Calculated properties

WCr11Si24 in F222
functional: r2SCANh
volume: 12 Å³/atom

tetragonal AuAg₂Sr in I4/mmm, #139
functional: r2SCAN
volume: 22 Å³/atom